We ran HSE06 on BaScBr5 (C2/c) and found that its theoretical band gap Eg is 3.80 eV.

We ran PBEsol on NbC (P63/mmc) and found that its logarithmically averaged phonon energy ħω_log is 29.2 meV, its λL (clean limit) is 66 nm, its ξ0 (clean limit) is 31 nm, its spread of SC gap Δ(k) over the FS is 28 % and its λep⟨(ħω)²⟩ is 1267 meV².

When NaH (F-43m) is calculated with r2SCAN, the net spin moment is 0.00 μB/atom.

When BaPtGe2 (Cmcm) is calculated with r2SCAN, the heat of formation is -0.77 eV/atom.

We ran r²SCAN+rVV10 on CaMnHgP2 (P21/m) and found that its net spin moment is 0.00 μB/atom.

When Ag2ZnCl6 (C222) is calculated with r²SCAN+rVV10, the width of the transparency window above the lowest plasmon is 2.02 eV, the width of the photon-energy range with indefinite permittivity is 1.53 eV, the CIELAB chroma is 17, the lightness index L* is 66, the a* (+ red, − green) is -2 and the CIE 1976 colour parameter b* is 17.

When TaAs2 (C2/m) is calculated with r²SCAN+rVV10, the theoretical band gap Eg is 0.00 eV.

When GeBrCl (Pnma) is calculated with r²SCAN+rVV10, the mass density is 3.84 g/cm3, the E_hull (compound itself excluded from the hull) is 34 meV per atom and the cohesive energy (E_coh) is 3.01 eV/atom.